DFT results

| Formula | Space group | Theory | Result |
|---|---|---|---|
| Ni<sub>4</sub>Sb<sub>4</sub>Sr<sub>3</sub> | I-43m, No. 217 | DFT (r2SCAN) | Sr 4d partial density of states at the Fermi level per eV per Sr atom 0.19; Ni 3d partial density of states at the Fermi level per eV per Ni atom 0.82; Sb 5s partial density of states at the Fermi level per eV per Sb atom 0.052; Sb 5p partial density of states at the Fermi level per eV per Sb atom 0.50 |
| Ta3NbZn8 | P3m1 | DFT (r2SCAN) | Ta 5d partial density of states at the Fermi level per eV per Ta atom 0.75; Nb 4d partial density of states at the Fermi level per eV per Nb atom 0.80; Zn 3d partial density of states at the Fermi level per eV per Zn atom 0.013 |
| BaBi<sub>12</sub>Pd<sub>4</sub> | Im-3, No. 204 | r2SCAN+rVV10 | Ba 5d partial density of states at the Fermi level per eV per Ba atom 0.40; Pd 4d partial density of states at the Fermi level per eV per Pd atom 0.35; Bi 6s partial density of states at the Fermi level per eV per Bi atom 0.079; Bi 6p partial density of states at the Fermi level per eV per Bi atom 0.54 |
| IrScSi<sub>3</sub> | I4mm, No. 107 | DFT (r2SCAN) | Sc 3d partial density of states at the Fermi level per eV per Sc atom 0.38; Ir 5d partial density of states at the Fermi level per eV per Ir atom 0.21; Si 3p partial density of states at the Fermi level per eV per Si atom 0.16 |
| CaIr<sub>2</sub>TaZr | I-4m2, No. 119 | DFT (r2SCAN) | Ca 3d partial density of states at the Fermi level per eV per Ca atom 0.30; Zr 4d partial density of states at the Fermi level per eV per Zr atom 0.62; Ta 5d partial density of states at the Fermi level per eV per Ta atom 0.87; Ir 5d partial density of states at the Fermi level per eV per Ir atom 0.20 |
| CuS<sub>2</sub>TeTlZr | Cmcm, No. 63 | r2SCAN+rVV10 | Tl 6s partial density of states at the Fermi level per eV per Tl atom 0.001; Tl 6p partial density of states at the Fermi level per eV per Tl atom 0.042; Cu 3d partial density of states at the Fermi level per eV per Cu atom 0.029; Zr 4d partial density of states at the Fermi level per eV per Zr atom 0.18; Te 5s partial density of states at the Fermi level per eV per Te atom 0.001; Te 5p partial density of states at the Fermi level per eV per Te atom 0.12 |
| Fe3Ga | Pm-3n | DFT (r2SCAN) | Fe 3d partial density of states at the Fermi level per eV per Fe atom 0.54; Ga 4s partial density of states at the Fermi level per eV per Ga atom 0.073; Ga 4p partial density of states at the Fermi level per eV per Ga atom 0.26 |
| GdMgPt | P-62m | DFT (r2SCAN) | Gd 5d partial density of states at the Fermi level per eV per Gd atom 0.97; Gd 4f partial density of states at the Fermi level per eV per Gd atom 0.036; Pt 5d partial density of states at the Fermi level per eV per Pt atom 0.14 |
| Ag<sub>3</sub>Pd<sub>13</sub> | Amm2, No. 38 | DFT (r2SCAN) | Pd 4d partial density of states at the Fermi level per eV per Pd atom 1.35; Ag 4d partial density of states at the Fermi level per eV per Ag atom 0.15 |
| SSe<sub>2</sub>Sn<sub>6</sub>Te<sub>3</sub> | C2/m, No. 12 | r2SCAN+rVV10 | Sn 5s partial density of states at the Fermi level per eV per Sn atom 0.001; Sn 5p partial density of states at the Fermi level per eV per Sn atom 0.005; Te 5s partial density of states at the Fermi level per eV per Te atom 0.001; Te 5p partial density of states at the Fermi level per eV per Te atom 0.002; Se 4p partial density of states at the Fermi level per eV per Se atom 0.002; S 3p partial density of states at the Fermi level per eV per S atom 0.001 |
| LaAu2GeSi | I4mm | DFT (r2SCAN) | La 5d partial density of states at the Fermi level per eV per La atom 0.36; La 4f partial density of states at the Fermi level per eV per La atom 0.10; Au 5d partial density of states at the Fermi level per eV per Au atom 0.082; Ge 4s partial density of states at the Fermi level per eV per Ge atom 0.037; Ge 4p partial density of states at the Fermi level per eV per Ge atom 0.28; Si 3p partial density of states at the Fermi level per eV per Si atom 0.24 |
| GaMg<sub>3</sub>Sr | P2<sub>1</sub>/m, No. 11 | DFT (r2SCAN) | Sr 4d partial density of states at the Fermi level per eV per Sr atom 0.78; Ga 4s partial density of states at the Fermi level per eV per Ga atom 0.025; Ga 4p partial density of states at the Fermi level per eV per Ga atom 0.68 |
| BCa<sub>2</sub>Ge<sub>2</sub>Ir<sub>2</sub> | C2/m, No. 12 | DFT (r2SCAN) | Ca 3d partial density of states at the Fermi level per eV per Ca atom 0.21; Ir 5d partial density of states at the Fermi level per eV per Ir atom 0.26; Ge 4s partial density of states at the Fermi level per eV per Ge atom 0.026; Ge 4p partial density of states at the Fermi level per eV per Ge atom 0.19; B 2p partial density of states at the Fermi level per eV per B atom 0.13 |
| ScCu2Sn2 | I4/mmm | DFT (r2SCAN) | Sc 3d partial density of states at the Fermi level per eV per Sc atom 0.70; Cu 3d partial density of states at the Fermi level per eV per Cu atom 0.056; Sn 5s partial density of states at the Fermi level per eV per Sn atom 0.016; Sn 5p partial density of states at the Fermi level per eV per Sn atom 0.19 |
| La5Ni6Ga11 | Cmmm | DFT (r2SCAN) | La 5d partial density of states at the Fermi level per eV per La atom 0.38; La 4f partial density of states at the Fermi level per eV per La atom 0.057; Ni 3d partial density of states at the Fermi level per eV per Ni atom 0.29; Ga 4s partial density of states at the Fermi level per eV per Ga atom 0.043; Ga 4p partial density of states at the Fermi level per eV per Ga atom 0.22 |
| Cu<sub>3</sub>Pt<sub>4</sub>Rh<sub>2</sub> | C2/m, No. 12 | DFT (r2SCAN) | Rh 4d partial density of states at the Fermi level per eV per Rh atom 1.86; Pt 5d partial density of states at the Fermi level per eV per Pt atom 0.97; Cu 3d partial density of states at the Fermi level per eV per Cu atom 0.45 |
| AgCa | Pnma, No. 62 | DFT (r2SCAN) | Ca 3d partial density of states at the Fermi level per eV per Ca atom 0.47; Ag 4d partial density of states at the Fermi level per eV per Ag atom 0.025 |
| TbIrIn | P-62m | DFT (r2SCAN) | Tb 5d partial density of states at the Fermi level per eV per Tb atom 0.64; Ir 5d partial density of states at the Fermi level per eV per Ir atom 0.46; In 5s partial density of states at the Fermi level per eV per In atom 0.045; In 5p partial density of states at the Fermi level per eV per In atom 0.55 |
| La6AsO12 | R-3 | DFT (r2SCAN) | La 5d partial density of states at the Fermi level per eV per La atom 0.039; La 4f partial density of states at the Fermi level per eV per La atom 0.038; As 4s partial density of states at the Fermi level per eV per As atom 0.00; As 4p partial density of states at the Fermi level per eV per As atom 0.001; O 2p partial density of states at the Fermi level per eV per O atom 0.70 |
| Pt<sub>2</sub>RhZn<sub>4</sub> | I4/mmm, No. 139 | DFT (r2SCAN) | Rh 4d partial density of states at the Fermi level per eV per Rh atom 0.21; Pt 5d partial density of states at the Fermi level per eV per Pt atom 0.20; Zn 3d partial density of states at the Fermi level per eV per Zn atom 0.009 |
| Ba<sub>3</sub>Bi<sub>4</sub>Zn<sub>2</sub> | C2/m, No. 12 | r2SCAN+rVV10 | Ba 5d partial density of states at the Fermi level per eV per Ba atom 0.11; Zn 3d partial density of states at the Fermi level per eV per Zn atom 0.005; Bi 6s partial density of states at the Fermi level per eV per Bi atom 0.007; Bi 6p partial density of states at the Fermi level per eV per Bi atom 0.25 |
| GaLiMg<sub>2</sub> | Fm-3m, No. 225 | DFT (r2SCAN) | Ga 4s partial density of states at the Fermi level per eV per Ga atom 0.055; Ga 4p partial density of states at the Fermi level per eV per Ga atom 0.37 |
| L12 Rh<sub>3</sub>Sc | - | DFT (r2SCAN) | Sc 3d partial density of states at the Fermi level per eV per Sc atom 0.43; Rh 4d partial density of states at the Fermi level per eV per Rh atom 0.82 |
| BiPd<sub>2</sub>Sr | Pna2<sub>1</sub>, No. 33 | DFT (r2SCAN) | Sr 4d partial density of states at the Fermi level per eV per Sr atom 0.17; Pd 4d partial density of states at the Fermi level per eV per Pd atom 0.18; Bi 6s partial density of states at the Fermi level per eV per Bi atom 0.022; Bi 6p partial density of states at the Fermi level per eV per Bi atom 0.38 |
| Ge<sub>2</sub>Si<sub>8</sub>TaW<sub>4</sub> | I4/mmm, No. 139 | DFT (r2SCAN) | Ta 5d partial density of states at the Fermi level per eV per Ta atom 0.59; W 5d partial density of states at the Fermi level per eV per W atom 0.25; Ge 4s partial density of states at the Fermi level per eV per Ge atom 0.004; Ge 4p partial density of states at the Fermi level per eV per Ge atom 0.10; Si 3p partial density of states at the Fermi level per eV per Si atom 0.037 |
| MnO<sub>5</sub>Pa | C2/c, No. 15 | DFT (r2SCAN) | Mn 3d partial density of states at the Fermi level per eV per Mn atom 0.66; Pa 6d partial density of states at the Fermi level per eV per Pa atom 0.018; Pa 5f partial density of states at the Fermi level per eV per Pa atom 0.11; O 2p partial density of states at the Fermi level per eV per O atom 0.56 |
| Ca2Fe2Si2C | C2/m | DFT (r2SCAN) | Ca 3d partial density of states at the Fermi level per eV per Ca atom 0.29; Fe 3d partial density of states at the Fermi level per eV per Fe atom 1.10; Si 3p partial density of states at the Fermi level per eV per Si atom 0.26; C 2p partial density of states at the Fermi level per eV per C atom 0.19 |
| Al<sub>5</sub>HfPd<sub>4</sub> | P4/mmm, No. 123 | DFT (r2SCAN) | Hf 5d partial density of states at the Fermi level per eV per Hf atom 0.83; Pd 4d partial density of states at the Fermi level per eV per Pd atom 0.20; Al 3p partial density of states at the Fermi level per eV per Al atom 0.28 |
| Al<sub>7</sub>Au<sub>3</sub>Lu | R-3c, No. 167 | DFT (r2SCAN) | Lu 5d partial density of states at the Fermi level per eV per Lu atom 0.28; Lu 4f partial density of states at the Fermi level per eV per Lu atom 0.001; Au 5d partial density of states at the Fermi level per eV per Au atom 0.035; Al 3p partial density of states at the Fermi level per eV per Al atom 0.16 |
| Ir<sub>5</sub>Si<sub>4</sub>Sr<sub>2</sub> | Fmmm, No. 69 | DFT (r2SCAN) | Sr 4d partial density of states at the Fermi level per eV per Sr atom 0.38; Ir 5d partial density of states at the Fermi level per eV per Ir atom 0.32; Si 3p partial density of states at the Fermi level per eV per Si atom 0.25 |
| Co<sub>5</sub>Ni<sub>2</sub>Rh | Pmmn, No. 59 | DFT (r2SCAN) | Co 3d partial density of states at the Fermi level per eV per Co atom 0.50; Ni 3d partial density of states at the Fermi level per eV per Ni atom 0.47; Rh 4d partial density of states at the Fermi level per eV per Rh atom 0.35 |
| CuNiSc | Cmcm, No. 63 | DFT (r2SCAN) | Sc 3d partial density of states at the Fermi level per eV per Sc atom 0.82; Ni 3d partial density of states at the Fermi level per eV per Ni atom 0.34; Cu 3d partial density of states at the Fermi level per eV per Cu atom 0.20 |